First-principles data

Crystal	Symmetry	Case	Method	Result
UCo2Ge2	I4/mmm	copper dopant on a cobalt site (Cu_Co), 1 in 10	PBEsol	⟨d_NN⟩ (dopant site, 4-fold coordination) 2.333 Å
CuBC4N4	P-43m	platinum dopant on a copper site (Pt_Cu), 1 in 4	PBEsol	⟨d_NN⟩ (dopant site, 4-fold coordination) 2.033 Å; relative variation of the volume per atom 0.728 %